Calculated properties

crystal  space group  theory  mean Ca-site bond distance (CN = 5) [Å]
calcium manganese oxide (Ca₂Mn₃O₈)  #12  DFT-PBEsol  2.301